{"compound": "GeZnSn2O6", "space_group": "R3", "method": "vdW-DF-C09", "remark": "doubtful: it includes the strain energy of another functional's geometry", "formation energy [eV per atom]": -1.47}